First-principles data

| crystal | system | theory | remark | mean O 1s binding energy shift in the initial-state approximation, relative to the same atoms without the defect [eV] |
|---|---|---|---|---|
| amorphous form of InGaZnO4 | 12 non-hydroxyl O atoms (those within 4 Å of the defect) at interstitial H (charge +1; as a hydroxyl; nearest metals Ga at 2.5 Å, In at 2.6 Å, In at 2.7 Å, In at 2.9 Å and Ga at 2.9 Å) | r2SCAN meta-GGA | not checked against measurements; a learned potential made the glass; includes a lasting rearrangement of the glass; without the cell's charged background, about 0.2 eV higher per unit of positive charge | 0.06 |